Calculated properties

| compound | space group | case | method | remark | result |
|---|---|---|---|---|---|
| zinc-blende InP | - | B_P, charge -2, no free-carrier scattering | PBEsol (partly with r²SCAN force constants) + T-matrix and Boltzmann transport | the same calculation in r2SCAN missed its lab check on dopants that give free carriers; the defect's scattering is probably a little low | defect concentration for a 10% reduction in lattice thermal conductivity at 300 K 1.2e+19 cm^-3; defect concentration for a 50% reduction in lattice thermal conductivity at 300 K 2.1e+20 cm^-3 |
| Zr vacancy on Si-terminated C49 ZrSi2(130) | - | ideal cut, lowest-energy termination | DFT-PBEsol | the same calculation in r2SCAN missed its lab check on pure metals' adatoms; its lowest form is Si vacancy plus Zr vacancy plus Si adatom; a lower path may exist; a lower form of the defect may exist; this ideal face wouldn't be stable in equilibrium | activation energy for migration along [001] 2.57 eV; sum of formation and migration energies for diffusion along [001], stoichiometric composition at 300 °C 3.03 eV; migration energy in the [001] direction referenced to the lowest metastable state on the path 2.43 eV |
| dipolar dissociation (DD) channel e⁻ + SiH2FI → I⁻ + [SiH2F]⁺ + e⁻ (gas phase) | - | - | B2GP-PLYP-D3(BJ)//ωB97X-D3(BJ) | not checked against measurements | thermodynamic threshold (T = 0 K) 8.37 eV |
| amorphous 1:3:2 indium-gallium-zinc oxide | - | O atom (bonded to 2 Ga and 1 Zn; 2.35 Å from the defect) at interstitial H (charge +1; as a hydroxyl; nearest metals Ga at 2.4 Å, Zn at 2.5 Å, Zn at 2.8 Å, Zn at 2.9 Å and Zn at 2.9 Å) | DFT-r2SCAN | such values missed their lab check; a learned potential made the glass | NQCC C_Q for ¹⁷O 4.31 MHz; EFG asymmetry parameter η 0.81 |
| β-ZrSi | Cmcm | r2SCAN structure, axes c < a < b | DFT-r2SCAN | - | (ρ₀λ)_a, constant mean free path 26.0 ×10⁻¹⁶ Ω m²; ρλ along the b axis at constant λ 23.6 ×10⁻¹⁶ Ω m²; resistivity–mean free path product for transport along c, constant-λ approximation 20.8 ×10⁻¹⁶ Ω m²; ρλ product (constant mean free path, from the direction-averaged conductivity) 23.3 ×10⁻¹⁶ Ω m² |
| monoclinic HfO2 | P21/c | interstitial Fe, charge 0, spin 1, about C1 symmetry, nucleus: Fe with 3 O at 1.96 to 2.04 Å and 4 Hf at 2.55 to 2.75 Å, part of the defect and with the most spin | PBEsol on HSE06 geometries | transition-metal guests' couplings missed their lab check; the orbital term is left out, and may be large | ⁵⁷Fe isotropic HFC constant -11.5 MHz; iron-57 axial hyperfine constant (A∥ − A_iso)/2 -7.93 MHz |
| atomic Si adsorbed on Si-terminated TaSi2(10-12) | - | 1.53 nm² cell | r²SCAN+rVV10//rev-vdW-DF2 | not checked against measurements; the surface itself rearranges; at best metastable in rev-vdW-DF2 | ΔEf per adsorbate at 15.7 nm^-2 vs. SiH4(g) and H2(g), mean -0.02 eV |
| GeH4 + AlCl3 → GeH3Cl + AlHCl2 (gas-phase ligand exchange) | - | - | ωB97M-V//ωB97X-D3(BJ) | not checked against measurements | ΔH of reaction at 298 K 78.8 kJ mol⁻¹; molar Gibbs energy change on reaction at 100 °C and a pressure of 1 bar 70.5 kJ mol⁻¹; molar Gibbs energy change on reaction at 200 °C and a pressure of 1 bar 68.2 kJ mol⁻¹; molar Gibbs energy change on reaction at 300 °C and a pressure of 1 bar 65.8 kJ mol⁻¹; molar Gibbs energy change on reaction at 400 °C and a pressure of 1 bar 63.4 kJ mol⁻¹ |
| the reactant complex of the gas-phase reaction Al(CH3CH(CH3)O)(CH3)2 + SiCl(OSiH3)3 → Al(CH3)2Cl + Si(OSiH3)3(OCH(CH3)2) | - | singlet; second reactant: a molecular model of a chloride; surface modeled: silica | ωB97X-D3(BJ) | - | Al-O internuclear distance for the bond broken in going from reactants to products 1.84 Å; Mayer bond order of the reaction's scissile Al–O bond 0.63; Si-Cl internuclear distance for the bond broken in going from reactants to products 2.09 Å; Mayer bond order of the reaction's scissile Si–Cl bond 1.06; Al–Cl separation for the bond created by the reaction 4.05 Å; Al-Cl Mayer bond order (bond formed by the reaction) 0.00 |
| shorted parallel-plate capacitor made of (0001)-oriented WZ GaN and (111)-oriented, nitrogen-terminated NbN electrodes | - | 8 cation planes thick, rock-salt NbN strained to fit the film, abrupt single-domain model | r²SCAN+rVV10 | not checked against measurements | mid-film out-of-plane polarization as a fraction of the bulk value 99 % |
| polar orthorhombic (Pca21) HfO2 with Sr on 3.12% of the cation sites and compensating vacancies on 1.56% of the O sites | - | (111) film at -3% biaxial strain, one quasi-random Hf31SrO63 cell, uniform polarization reversal with the polar and spacer layers swapping roles | r²SCAN+rVV10 | - | mean anion shift relative to the cation sublattice 0.556 Å; Z* of an anion averaged over its travel -1.96 e |
| amorphous Si3N4 with 4.3 NH2 and 4.3 NH per nm² | - | reaction N-H* + Ru(EtCp)2 → N-Ru(EtCp)* + EtCpH (Ru(EtCp)2 = bis(ethylcyclopentadienyl)ruthenium) at a full inhibitor layer of methanesulfonic acid (bound by MeSO3H + NH2* → CH3SO3* + NH3; 3.4 per nm²), less one molecule per cell,, 1.16 nm² cell | HSE06-D3(BJ)//r²SCAN+rVV10 | not checked against measurements; its edge-sharing tetrahedra may be unusually reactive; one patch of a glass that a learned potential made; the slab has a lower form | reaction energy from the separated reactants to the adsorbed products 1.23 eV |
| first transition state in the aqueous cleavage of the Si-Si bond of Si(SiH3)2(OH)-SiH3 (a cluster model of silicon) by HO2⁻ (keeping its O-O bond) | - | 3 further explicit waters, etchant at 1 mol/L, associative path; at this point: Si-O forms | ωB97M-V/SMD//B3LYP-D4 | - | Wiberg bond index of the Si–Si bond to the leaving group 0.93; partial charge on the central Si from IAO population analysis 0.59 e; charge of the departing Si atom in the intrinsic atomic orbital basis 0.33 e; Wiberg bond order (WBO) of the forming silicon–oxygen bond 0.19 |
| amorphous In-Ga-Zn oxide (In:Ga:Zn = 1:1:2) | - | O atom (bonded to 1 In and 2 Ga; 2.78 Å from the defect) at an O vacancy holding one H (charge -1; as H on metal; the missing O was bonded to 1 Ga and 2 Zn; nearest metals Ga at 1.8 Å, Zn at 2.0 Å, Zn at 2.6 Å, Zn at 3.2 Å and Zn at 3.7 Å) | DFT-r2SCAN | such values missed their lab check; a learned potential made the glass; it may ionize in a larger cell; metals trap two of the electrons, and in HSE06 such forms are almost never as stable as charge +1; includes a lasting rearrangement of the glass | NQCC C_Q for ¹⁷O 5.86 MHz; EFG asymmetry parameter η 0.66 |
| amorphous InGaZnO4 (a-InGaZnO4) | - | O atom (bonded to 1 In, 1 Ga and 1 Zn; 3.10 Å from the defect) at an O vacancy (charge 0; the missing O was bonded to 1 In and 2 Ga; nearest metals Ga at 1.9 Å, In at 2.2 Å, Ga at 3.0 Å, In at 3.0 Å and Zn at 3.5 Å) | DFT-r2SCAN | not checked against measurements; a learned potential made the glass; includes a lasting rearrangement of the glass; with the core hole its sign may differ | O 1s XPS binding energy shift (initial-state approximation) referenced to the mean of all O sites in the defect-free film -0.02 eV; initial-state ΔBE(O 1s) vs. the same atom without the defect 0.20 eV |
| Ni2LuGe2 | I4/mmm | - | DFT-HSE06 | not checked against measurements | combined area of the spin-up and spin-down Fermi surfaces 29.2 Å⁻²; average Fermi velocity 7.40 ×10⁵ m/s; N(EF) 0.448 states/(eV atom) |
| Ta2N | P-31m | Si diffusing interstitially | DFT-r2SCAN | not checked against measurements | barrier to migration parallel to the (001) plane 2.22 eV; migration barrier in all three dimensions 3.02 eV; transition-state solution energy of Si, highest saddle, vs. elemental bulk Si 6.54 eV; true interstitial energy above the ground-state configuration on a host lattice site 0.41 eV; activation energy for migration as a true interstitial, with no stop on a host atom's site 1.81 eV |
| CH3CH2CH2CH2(ads) → CH3CH2CH2CH(ads) + H(ads) on the Co(0001) surface | - | - | rev-vdW-DF2 | - | C-H separation at the saddle point for the dissociating bond 1.61 Å; modulus of the imaginary harmonic frequency of the transition structure on a rigid slab 813 cm^-1; net Bader charge of the adsorbate at the transition state -0.43 e; zero-point vibrational energy correction to the forward reaction barrier -0.11 eV |
| clean molybdenum (110) surface | - | reaction MoO2(acac)2 → C10H13MoO6* + H* (by C-H scission; MoO2(acac)2 = bis(acetylacetonato)dioxomolybdenum) at a full inhibitor layer of acetic acid (bound by AcOH → C2H3O* + O* + ½ H2; 3.9 per nm²), less one molecule per cell,, 1.54 nm² cell, gas at 10 Pa | transition-state theory on rev-vdW-DF2//r²SCAN+rVV10 | not checked against measurements; no path to this product was searched; with estimated vibrations | log10 of the reverse rate constant in s⁻¹ at 250 °C 5.1 |
| the Σ13 (111) twist grain boundary in fcc Al | - | - | PBEsol + Landauer transport | the same calculation in r2SCAN missed its lab check | resistance-area product 0.245 fΩ m²; mean electron reflectance 26.5 %; G/A (Landauer) 1.083 ×10¹⁵ S/m² |
| C2H4 adsorbed at the (011) face of IrSi with Si termination (axis convention b < a < c) | - | - | optB88-vdW//rev-vdW-DF2 | the same calculation in rev-vdW-DF2 missed its lab check | Ead (negative = bound) -1.08 eV; formation energy relative to CH4(g) and H2(g) 1.24 eV |
| gaseous Sb(CF3)Cl2⁺ | - | doublet, cation of: dichloro(trifluoromethyl)antimony | ωB97X-D3(BJ) | - | Sb–C separation 2.540 Å; Sb–Cl interatomic distance (central atom to ligand) 2.255 Å; smallest C–Sb–Cl bond angle 96 °; ∠(C–Sb–Cl)_max 97 °; angle subtended at Sb by two Cl atoms 100 ° |
| aqueous [TeF4(H2O)] complex | - | distorted square pyramidal, singlet | ωB97M-V/SMD//B3LYP-D4 with no outer waters | - | lowest Te–F Wiberg bond index 0.49; highest Wiberg bond index (WBI) between Te and F 0.59; Wiberg index of the tellurium–water bond 0.25 |
| monoclinic (P21/c) ZrO2 with Gd on 6.25% of the cation sites and compensating vacancies on 1.56% of the O sites | - | clamped to the polar phase's (001) plane at -1% biaxial strain, in its own lowest orientation, one quasi-random Zr30Gd2O63 cell | DFT-PBEsol | not checked against measurements | relative energy with respect to the ferroelectric Pca2_1 film -27.0 meV per formula unit |
| rutile TiO2 | P42/mnm | Cu_Ti, charge -1, spin 1, about D2h symmetry, nucleus: O with 2 Ti at 1.90 to 1.92 Å and 1 Cu at 1.99 Å, 1.99 Å from the atom with the most spin, mean of 4 alike | r²SCAN on HSE06 geometries | - | CQ(¹⁷O) -3.82 MHz; Voronoi atomic spin population ρ 0.152 electrons |
| reaction AlCpCl2* → AlCpCl* + Cl* on Al/Co-terminated CoAl(110) | - | - | r²SCAN+rVV10//rev-vdW-DF2 | this method puts whole depositions too far uphill; the slab's lower magnetic state isn't used | reaction energy at infinite separation of the adsorbed species -0.20 eV |
| hexagonal GaN | - | Si_Ga, with the pure elements as reservoirs | DFT-HSE06 | not checked against measurements | energy of defect formation with the Fermi level at the gap centre -1.78 eV; equilibrium charge state for a mid-gap Fermi level 1 e; energy of formation for net charge +1 with the electron chemical potential at the VBM -3.39 eV |
| the aqueous cleavage of the Si-Ge bond of Si(GeH3)(OH)2-GeH3 (a cluster model of SiGe) by HF2⁻ | - | 3 further explicit waters, etchant at 1 mol/L, associative path | PBE0-D3(BJ)/SMD//B3LYP-D4 | this method missed its lab check | ΔGRC relative to isolated reactants (T = 25 °C) 12.3 kJ mol⁻¹; ΔG_TS1 relative to the sum of the isolated reactants (Si–F bond making, T = 25 °C) 56.3 kJ mol⁻¹; Gibbs free energy of the first intermediate (adduct) relative to the separated reactants at 25 °C 37.3 kJ mol⁻¹; Gibbs energy of the Si–Ge cleavage transition state (TS2) at 25 °C measured from the reactants at infinite separation 41.0 kJ mol⁻¹; relative Gibbs energy ΔG of INT2 (bond cleaved, incoming group bound to the central atom, 25 °C, separated reactants as zero) 20.1 kJ mol⁻¹; free energy of the H-transfer transition state TS3 relative to the isolated reactants at 25 °C 32.9 kJ mol⁻¹ |
| gas-phase formation of WO(NH2NH)F3 and HF from WOF4 and N2H4 by protonolysis | - | - | PW6B95-D3(BJ)//ωB97X-D3(BJ) | the same calculation in ωB97M-V missed its lab check on transition metals' reaction enthalpies | ΔH of reaction at 298 K 10.7 kJ mol⁻¹ |
| the gas-phase reaction Se(OEt)2 → Se(OH)(OEt) + C2H4 | - | - | ωB97M(2)//PBE0-D3(BJ) | not checked against measurements | enthalpy change of the reaction at 298 K 70.3 kJ mol⁻¹ |
| Pt | Fm-3m | O diffusing interstitially, path: the lowest for long-range travel | DFT-PBEsol | this method missed its lab check | ΔVm (> 0 if the migration barrier rises under compression) 0.7 Å^3; strain derivative of the migration barrier for biaxial strain in the (111) plane (tensile positive), minimum over orientations -16 meV/%; strain derivative of the migration barrier for biaxial strain in the (111) plane (tensile positive), maximum over orientations -4 meV/%; minimum strain derivative of the migration barrier over orientations, uniaxial stress along [100] (tensile strain positive) -31 meV/%; upper limit over orientations of the slope of hopping barrier versus tensile strain, uniaxial loading along [100] 55 meV/% |
| the gas-phase dissociative ionization e⁻ + WCl5(OH) → WCl5⁺ + OH + 2 e⁻ | - | - | r²SCAN-D4//ωB97X-D3(BJ) | not checked against measurements | thermodynamic threshold (T = 0 K) 11.45 eV |